Computed values

| Compound | Symmetry | Theory | Volume [Å³ per atom] |
|---|---|---|---|
| KBa | R-3m, rhombohedral | r2SCAN meta-GGA | 73 |
| Ca23ZnTi4O32 | Cmmm, orthorhombic | PBE0 | 14 |